Simulation summary

Compound; Symmetry; Method; Magnetic moment per atom [μB per atom]
Ni2TaTe2; Pnma; GGA-PBE; 0.00
VCoGa8; P4/nmm; r²SCAN; 0.00